When a neutral vacancy on the In sublattice (9-fold site) in Ca3In4Ge2 (P31m, #157) (27-atom cell, μ_i = μ_i(pure element)) is calculated with HSE (remark: doubtful: it includes the strain energy of another functional's geometry), the defect formation energy is 0.3 eV.
When the neutral P self-interstitial in InGa4P3As2 (I-4m2, #119) (30-atom cell, μ_i = μ_i(pure element)) is calculated with HSE (remark: doubtful: it includes the strain energy of another functional's geometry), the defect formation energy is 3.6 eV.
When a neutral Sc-on-Au antisite in Sc2PdAu (P4/mmm) (32-atom cell, from the pure elements) is calculated with GGA-PBEsol, the defect formation energy is 2.0 eV.
When a neutral vacancy on the C sublattice in Y2CS (R-3m, #166) (28-atom cell, μ_i = μ_i(pure element)) is calculated with HSE (remark: doubtful: it includes the strain energy of another functional's geometry), the defect formation energy is 1.0 eV.
When a neutral vacancy on the Sb sublattice (site 2 of 4) in ordered Sb2Se0.5Te2.5 (Imm2, #44) (30-atom cell, μ_i = μ_i(pure element)) is calculated with HSE (remark: doubtful: it includes the strain energy of another functional's geometry), the defect formation energy is -1.1 eV.
When a neutral vacancy on the Te sublattice (site 2 of 4) in Cd4ZnSeTe4 (Cm, #8) (30-atom cell, μ_i = μ_i(pure element)) is calculated with SCAN+rVV10 (remark: doubtful: it includes the strain energy of another functional's geometry), the defect formation energy is 2.8 eV.
When a neutral He interstitial in X2-Sc2SiO5 (C2/c) (32-atom cell, from the pure elements) is calculated with HSE (remark: doubtful: it includes the strain energy of another functional's geometry), the defect formation energy is 0.8 eV.
We ran HSE on a neutral Al-on-Ni antisite in Rh3NiAl4 (P4/mmm, #123) (32-atom cell, μ_i = μ_i(pure element)) (remark: doubtful: it includes the strain energy of another functional's geometry) and found that its defect formation energy is 1.8 eV.
We ran PET-OMAD-S (machine-learned potential) on a neutral Ag-on-Cu antisite in Ag5Cu2 (C2/m, #12) (35-atom supercell, Cu-rich conditions) and found that its defect formation energy is 0.0 eV.
When a neutral Sn-on-Sb antisite in La4SnSb2 (I-42d, #122) (28-atom cell, μ_i = μ_i(pure element)) is calculated with r²SCAN, the defect formation energy is 0.9 eV.
When a neutral vacancy on the Ti sublattice in LiTiP2O7 (P2_1, #4) (44-atom cell, μ_i = μ_i(pure element)) is calculated with MS-PBEl (remark: doubtful: it includes the strain energy of another functional's geometry), the defect formation energy is 4.6 eV.
When a neutral Sn vacancy in LuPdSn (P31m) (27-atom cell, from the pure elements) is calculated with SevenNet-0 (machine-learned potential) (remark: doubtful: it relaxed to a cell whose proportions differ from the given one's by over 8%), the defect formation energy is 1.7 eV.
When a neutral vacancy on the Ta sublattice in Ta2RuSi2 (C2/m, #12) (30-atom cell, μ_i = μ_i(pure element)) is calculated with WC (remark: doubtful: it includes the strain energy of another functional's geometry), the defect formation energy is 2.9 eV.
We ran rev-vdW-DF2 on a neutral Se-on-Mo antisite in NbMoS2Se2 (P-6m2) (24-atom cell, from the pure elements) and found that its defect formation energy is 4.7 eV.
We ran HSE on a neutral Rh vacancy in Rh3Sn7 (Im-3m) (40-atom cell, Sn-rich) (remark: doubtful: it includes the strain energy of another functional's geometry) and found that its defect formation energy is 1.4 eV.
We ran r²SCAN on a neutral Mg vacancy in Mg2La3Al7 (R-3m) (48-atom cell, from the pure elements) and found that its defect formation energy is 0.7 eV.
When a neutral Os vacancy in OsGa2 (Fddd) (36-atom cell, Ga-rich) is calculated with r²SCAN, the defect formation energy is 1.3 eV.
When a neutral vacancy on the Ti sublattice (3-fold site) in Ti3InN2 (P6_3/mmc, #194) (48-atom cell, μ_i = μ_i(pure element)) is calculated with PET-MAD-S 1.6 (machine-learned potential), the defect formation energy is 2.6 eV.
When a neutral P-on-Al antisite (site 2 of 7) in Al7P5As2 (Cm) (42-atom cell, from the pure elements) is calculated with revTPSS (remark: doubtful: it includes the strain energy of another functional's geometry), the defect formation energy is 2.9 eV.
When a neutral Nb vacancy (8-fold site) in Nb3Ru5B2 (P4/mbm) (40-atom cell, from the pure elements) is calculated with r²SCAN (remark: doubtful), the defect formation energy is 3.0 eV.
We ran LDA on a neutral vacancy on the Tl sublattice (6-fold site) in Tl5Te3 (I4/mcm, #140) (32-atom supercell, Tl-rich conditions) (remark: doubtful: it includes the strain energy of another functional's geometry) and found that its defect formation energy is 1.5 eV.
When neutral F at an interstitial site in BaCuAs (P6_3/mmc, #194) (24-atom cell, μ_i = μ_i(pure element)) is calculated with GGA-PBEsol, the defect formation energy is -3.7 eV.
When a neutral vacancy on the In sublattice in ordered Mg3In0.5Al0.5 (P4/mmm, #123) (32-atom cell, μ_i = μ_i(pure element)) is calculated with r²SCAN (remark: doubtful), the defect formation energy is 1.3 eV.
We ran HSE on a neutral O interstitial in Rb4IrO4 (C2/m) (36-atom cell, from the pure elements) (remark: doubtful: it includes the strain energy of another functional's geometry) and found that its defect formation energy is 0.0 eV.